Calculated properties

According to r²SCAN+rVV10, Pm-3m NbRh3(100) on top of I-4 Cu2ZnSnSe4(100) has a shortest interfacial contact distance of 2.45 Å and an interface dipole of -0.75 eV. At the dielectric-dependent PBE0 level, Ga0.6Hf0.4O1.7 on GaN (remark: a learned potential made the glass) shows a calculated dielectric film band gap (E_g) of 5.329 eV. According to r²SCAN+rVV10 with HSE06 band edges, a film of Pb(001) on BaWO4(101) has a Φ_Bn of 3.00 eV. At the r²SCAN with HSE06 band edges level, the interface between OsO2 and 4H-SiC(0001) (remark: this method failed its lab check) shows a Φ_Bn of 1.40 eV and a Φ_Bp of 1.74 eV. At the r²SCAN+rVV10 level, a film of Cu3Au(111) on Hf-terminated SrHfO3(010) shows an interfacial distance of 2.12 Å. According to r²SCAN+rVV10, P-4m2 Si3Ge(112) [diamond structure (110)] on Fm-3m SnTe(110) has a work of interfacial separation of 1.21 J/m^2, a shortest interfacial contact distance of 2.57 Å and an interface dipole of 0.43 eV. At the r2SCAN level, Ta0.8Y0.2O1.4N0.6 on GaN (remark: a learned potential made the glass) shows a ρ (insulator) of 7.466 g/cc and an electronic contribution to the insulator's dielectric constant of 4.945. At the r²SCAN+rVV10 level, R-3m RbLaSe2(0001) on top of P4_12_12 SiO2(101) shows a work of interfacial separation of 0.72 J/m^2, a shortest interfacial contact distance of 2.79 Å and an interface dipole of -4.46 eV. At the r²SCAN+rVV10 with HSE06 band edges level, Fd-3m Ge(111) on P-3m1 MgAl2C2(0001) shows an E_v(film) - E_v(substrate) of 0.85 eV and an E_c(film) - E_c(substrate) of -1.01 eV. According to r²SCAN+rVV10, Pnma TiSi(210) on top of P6/mmm YB2(10-11) has a work of interfacial separation of 2.25 J/m^2, a shortest interfacial contact distance of 2.06 Å and a ΔΦ (film relative to the substrate) of 1.18 eV. At the r²SCAN+rVV10 level, Cmcm HfSi2(010) on Pbca HfO2(010) (remark: this method failed a lab check: work of separation) shows a work of interfacial separation of 2.48 J/m^2. According to r²SCAN with hybrid band edges, Zn0.9Zr0.1O1.1 on GaN (remark: a learned potential made the glass) has a valence band offset (barrier for holes from the semiconductor into the insulator) of 0.628 eV. At the r²SCAN+rVV10 level, Pm-3m K3OI(110) on top of Pnma YF3(010) shows a work of interfacial separation of 0.19 J/m^2, a shortest interfacial contact distance of 2.61 Å and an interface dipole of -0.50 eV. At the r2SCAN level, largely disordered Sc on top of HfO2, with 4.5 interfacial O atoms per nm² (remark: a learned potential made the glass) shows a workfunction of the detached gate metal of 3.214 eV. At the r²SCAN with HSE06 band edges level, the interface between RhPb and SiGe(110) (remark: this method failed its lab check) shows a Φ_Bn of 0.68 eV and a Φ_Bp of 0.36 eV. At the r²SCAN+rVV10 level, Pnnm InS(010) on top of P-3m1 BaMg2As2(0001) shows a work of interfacial separation of 0.96 J/m^2, a shortest interfacial contact distance of 2.45 Å and an interface dipole of 1.91 eV.